Simulation summary

crystal; space group; case; theory; result
GaInAsSb; P3m1; Ti substitutional on Ga, 1 in 9; PBEsol; substitutional energy 0.79 eV
Sn₂Al₂La₃; Immm; (1 0 0) surface, 11.0 Å film; WC; work function Φ 3.17 eV